Simulation summary

Q: What does HSE06 (relaxed in HSE06) give for substitutional N at the O site in amorphous InGaZnO4 quenched at 3 K/ps (on O site, pre-defect bond distances to Ga/Zn/In = 1.87/2.06/2.12 Å) (remark: a learned potential made the glass; not checked against measurements, and a related check on crystals missed; one site in one model)?
A: The ΔE for filling V_O with ½N2 (q = 0 → -1, E_F = E_CBM, negative if favorable) is -0.14 eV and the ΔE for filling V_O with ½N2 (q = +2 → -1, E_F = E_CBM, negative if favorable) is -0.38 eV.